Calculated properties

Within DFT (r2SCAN), sodium incorporated on the gallium sublattice in GaN (charge -2, C3v symmetry, local vibrational mode: the 7th highest of 7, mainly a stretch of N-Na, in a phonon gap) is found to have a share of the mode's kinetic energy (on an N 2.20 Å from the defect's Na) of 0.60 and a share of the mode's kinetic energy (on the defect's Na) of 0.15.